formula, system, theory, remark, n-type Schottky barrier with polarisation pointing away from the interface [eV], n-type SBH (polarization into the interface) [eV], hole barrier height for polarization directed away from the interface [eV], hole barrier height for polarization directed toward the interface [eV]
wurtzite Zn0.67Mg0.33O(0001) thin-film capacitor with its top and bottom Pt(111) electrodes shorted together, "8 cation layers thick, ordered alloy with minority cations in zigzag chains, fcc Pt strained to match the film, abrupt interfaces, single domain", RPBE on r²SCAN+rVV10 geometries, the same calculation in HSE06 missed its lab check; a band edge may be pinned at the Fermi level, 0.29, 0.85, 1.54, 0.97